rhombohedral AlLaO$_3$ (R$\bar{3}$c), Sr-on-La substitution (Sr$_{\mathrm{La}}$), most stable configuration of each charge state by DFT-HSE06 (remark: rough, as the host's stress is far from linear; the supercell may bias an open shell's anisotropy; not checked against measurements) -> slope of the formation energy with tensile biaxial strain in the (001) plane (charge +1, Fermi level at the valence band top) -51 meV/%, slope of the formation energy with tensile strain under uniaxial stress along [100] (charge +1, Fermi level at the valence band top, minimum over orientations) -35 meV/%, slope of the formation energy with tensile strain under uniaxial stress along [100] (charge +1, Fermi level at the valence band top, maximum over orientations) 18 meV/%
monoclinic Ga$_2$O$_3$, Ti-on-Ga substitution paired with a missing Ga atom (Ti$_{\mathrm{Ga}}$–V$_{\mathrm{Ga}}$), most stable configuration of each charge state by DFT-r2SCAN (remark: the spin is unsure; the supercell may bias an open shell's anisotropy; not checked against measurements) -> slope of the formation energy with tensile biaxial strain in the (001) plane (charge +1, Fermi level at the valence band top) 72 meV/%, slope of the formation energy with tensile strain under uniaxial stress along [100] (charge +1, Fermi level at the valence band top) -19 meV/%